According to rev-vdW-DF2, an adlayer of atomic H on Al-terminated Ni2Al3(10-11) (1.21 nm² cell) (remark: not checked against measurements; lies above a mixture of thinner and denser layers in rev-vdW-DF2) has an average formation energy per adsorbed species at 6.6 per square nanometre, relative to H$_2$ in the gas phase of -0.20 eV and an average formation energy per adsorbed species at 8.3 per square nanometre, relative to H$_2$ in the gas phase of -0.20 eV. At the rev-vdW-DF2 level, CH on Ir(100) (periodic surface cell of 1.19 square nanometres) shows an E$_f$ per adsorbate at 10.1 nm⁻² (average, referenced to CH$_4$(g) and H$_2$(g)) of 0.70 eV, an E$_f$ per adsorbate at 11.8 nm⁻² (average, referenced to CH$_4$(g) and H$_2$(g)) of 0.88 eV and an E$_f$ per adsorbate at 13.4 nm⁻² (average, referenced to CH$_4$(g) and H$_2$(g)) of 1.04 eV. At the optB88-vdW//rev-vdW-DF2 level, an adlayer of Cp on Al-terminated D023-ZrAl3(110) (1.47 nm² cell) (remark: not checked against measurements) shows an E$_f$ per adsorbate at 4.8 nm⁻² (average, referenced to CH$_4$(g) and H$_2$(g)) of 5.54 eV. According to rev-vdW-DF2, adsorbed oxygen atoms on the Al/Cu-terminated η2-CuAl(001) surface, indexed with b < c < a (periodic surface cell of 1.23 square nanometres) (remark: not checked against measurements; the surface itself rearranges; at best metastable in rev-vdW-DF2; lies above a mixture of thinner and denser layers in rev-vdW-DF2) has an average formation energy per adsorbed species at 6.5 per square nanometre, relative to O$_2$ in the gas phase of -3.95 eV.